r²SCAN+D3(BJ) run on C7H3F2N in P21/m, at 2 GPa (remark: doubtful) finished: directional harmonic mean hole mass ⟨1/mh*⟩⁻¹ = 2.489 mₑ
WC run on SnZn5S3TeSe2 in Cm finished: directional harmonic mean hole mass ⟨1/mh*⟩⁻¹ = 0.385 mₑ
AM05 run on Zr2N2Te in Immm (remark: doubtful: the gap is so narrow that the bands may be inverted) finished: directional harmonic mean hole mass ⟨1/mh*⟩⁻¹ = 0.677 mₑ
r²SCAN+rVV10 run on orthorhombic mercuric oxide, -1.5% axial strain in the [100] direction (remark: doubtful) finished: directional harmonic mean hole mass ⟨1/mh*⟩⁻¹ = 1.218 mₑ
HSE06 run on tetragonal barium molybdate, under uniaxial strain of +3% in the [100] direction, other dimensions fixed (remark: doubtful) finished: directional harmonic mean hole mass ⟨1/mh*⟩⁻¹ = 3.478 mₑ
r2SCAN run on MgMoO4 in I41/a (remark: doubtful) finished: directional harmonic mean hole mass ⟨1/mh*⟩⁻¹ = 1.788 mₑ
r2SCAN run on BaGa2HfO6 in R-3 finished: directional harmonic mean hole mass ⟨1/mh*⟩⁻¹ = 1.808 mₑ, G_VRH = 48.18 GPa, Hill-averaged Young's modulus = 126.2 GPa, C11 = 244.3 GPa, C12 = 94.08 GPa
r²SCAN+D3(BJ)-ATM run on SnTi2Ca2O8 in C2/m, -3% axial strain in the [001] direction (remark: doubtful) finished: directional harmonic mean hole mass ⟨1/mh*⟩⁻¹ = 2.606 mₑ